First-principles data

crystal  system  theory  remark  result
gaseous SiF3(OH)⁻  doublet, anion of: trifluoro(hydroxy)silane  ωB97X-D3(BJ)  the ion is at best metastable  shortest centre–ligand Si–F bond distance 1.647 Å; maximum Si–F distance (central atom to ligand) 1.721 Å; d(Si–O) 1.690 Å; smallest angle between two Si–F bonds at the same Si atom 93 °; largest F–Si–F bond angle 167 °; narrowest F–Si–O angle 94 °
gaseous SiF3(Me-amd)⁺  doublet, cation of: (N,N'-dimethylacetamidinato)trifluorosilane  ωB97X-D3(BJ)  -  shortest centre–ligand Si–F bond distance 1.575 Å; maximum Si–F distance (central atom to ligand) 1.585 Å; shortest centre–ligand Si–N bond distance 1.878 Å; maximum Si–N distance (central atom to ligand) 2.089 Å; smallest angle between two Si–F bonds at the same Si atom 103 °; largest F–Si–F bond angle 118 °
gaseous SiF3(hfac)  name: trifluoro(hexafluoroacetylacetonato)silane  ωB97X-D3(BJ)  -  shortest centre–ligand Si–F bond distance 1.569 Å; maximum Si–F distance (central atom to ligand) 1.579 Å; shortest centre–ligand Si–O bond distance 1.645 Å; maximum Si–O distance (central atom to ligand) 2.477 Å; smallest angle between two Si–F bonds at the same Si atom 104 °; largest F–Si–F bond angle 116 °
gaseous SiF3(OMe)⁻  doublet, anion of: trifluoro(methoxy)silane  ωB97X-D3(BJ)  the ion is at best metastable  shortest centre–ligand Si–F bond distance 1.639 Å; maximum Si–F distance (central atom to ligand) 1.690 Å; d(Si–O) 1.740 Å; smallest angle between two Si–F bonds at the same Si atom 94 °; largest F–Si–F bond angle 105 °; narrowest F–Si–O angle 92 °
gaseous SiF2(OSiH3)⁻  singlet, anion of: difluoro(siloxo)silicon  ωB97X-D3(BJ)  -  shortest centre–ligand Si–F bond distance 1.679 Å; maximum Si–F distance (central atom to ligand) 1.690 Å; centre-to-ligand Si–O distance 1.733 Å; F-Si-F angle (at the central atom) 96 degrees; smallest F-Si-O angle (at the central atom) 96 degrees; largest F-Si-O angle (at the central atom) 97 degrees
gaseous SiF3(Me-amd)⁻  doublet, anion of: (N,N'-dimethylacetamidinato)trifluorosilane  ωB97X-D3(BJ)  the ion is at best metastable  shortest centre–ligand Si–F bond distance 1.641 Å; maximum Si–F distance (central atom to ligand) 1.678 Å; shortest centre–ligand Si–N bond distance 1.765 Å; maximum Si–N distance (central atom to ligand) 1.853 Å; smallest angle between two Si–F bonds at the same Si atom 92 °; largest F–Si–F bond angle 107 °
gaseous SiF4(py)⁺  doublet, in loosely held pieces, cation of: tetrafluoro(pyridine)silicon  ωB97X-D3(BJ)  -  shortest Si–F distance 1.557 Å; d(Si–N) 3.607 Å
gaseous SiF3(OiPr)⁺  doublet, cation of: trifluoro(isopropoxy)silane  ωB97X-D3(BJ)  -  shortest centre–ligand Si–F bond distance 1.548 Å; maximum Si–F distance (central atom to ligand) 1.562 Å; d(Si–O) 1.693 Å; smallest angle between two Si–F bonds at the same Si atom 112 °; largest F–Si–F bond angle 113 °; narrowest F–Si–O angle 105 °
gaseous SiF3(OCH2CF3)⁻  doublet, anion of: trifluoro(2,2,2-trifluoroethoxy)silane  ωB97X-D3(BJ)  the ion is at best metastable  shortest centre–ligand Si–F bond distance 1.645 Å; maximum Si–F distance (central atom to ligand) 1.707 Å; d(Si–O) 1.705 Å; smallest angle between two Si–F bonds at the same Si atom 93 °; largest F–Si–F bond angle 166 °; narrowest F–Si–O angle 93 °